product complex (PC) for HfF4 + HBr → HfBrF3 + HF (protolysis, gas phase), singlet by ωB97M-V//ωB97X-D3(BJ) (remark: not checked against measurements) => 298 K enthalpy referenced to the isolated reactants -13.9 kJ/mol